* Si(100)-(2×1), with one F on each dimer atom, etch step (*Ge)2(*SiF)SiF + HF(g) → (*Ge)2SiF2 + *SiHF (HF breaking the Si-Si dimer bond; Ge in place of two of the site's Si neighbours), 1.18 nm² cell: r²SCAN+rVV10 length of the new Si-F bond in the product 1.59 Å, length of the new Si-H bond in the product 1.48 Å
* amorphous SiO2 surface bearing 4.1 OH per square nanometre, etch step (*O)2SiF(OH) + HF(g) → (*O)SiF2(OH) + *OH (HF breaking the Si-O back bond), reactant-state bonds at one Si centre: r(Si–F) = 1.59 Å, r(Si–O) = 1.59/1.61/1.63 Å, cell area = 1.45 nm²: r²SCAN+rVV10 (remark: one patch of a glass that a learned potential made; one site of one small amorphous model; the reference surface relaxed to a lower form; the surface is metastable, as it has a lower form) length of the new Si-F bond in the product 1.58 Å, length of the new O-H bond in the product 0.96 Å
* β-Si3N4(0001) with surface group densities of 6.0 nm⁻² for OH and 6.0 nm⁻² for NH, etch step (*N)2(*NH)Si(OH) + HF(g) + HF(g) → (*N)2(*NH)SiF + HF(g) + H2O(g) (HF replacing OH, with a second HF as the proton's relay), cell area 1.50 nm²: r²SCAN+rVV10 (remark: the surface is metastable, as it has a lower form) length of the new Si-F bond in the product 1.60 Å